DFT results

* Co1 Ge1 Mn1 Pt1 (F4̄3m, No. 216): HSE06 (remark: doubtful: the cell is unstable against strain in DFT) longitudinal speed of sound in a polycrystal 4.582 km/s, transverse speed of sound in a polycrystal 2.341 km/s, elastic Debye temperature 324.2 K
* Al3B3N4P2 (P3m1): r²SCAN+rVV10 volume 10.6 Å³/atom